{"compound": "SiOCH, modeled as methylated amorphous SiO2 with 2.8 Si-CH3 and 1.4 OH per nm²", "system": "reaction O-H* + AlMe3 → O-AlMe2* + CH4 (AlMe3 = trimethylaluminium), A = 1.45 nm² per cell", "method": "ωB97M-V//r2SCAN+rVV10", "remark": "not checked against measurements; one patch of a glass that a learned potential made; the slab may have a lower form", "adsorbed-product state energy with respect to the isolated reactants [eV]": -2.30, "reaction energy from the separated reactants to the separated products [eV]": -2.12, "reaction energy for desorption of the gaseous product [eV]": 0.18}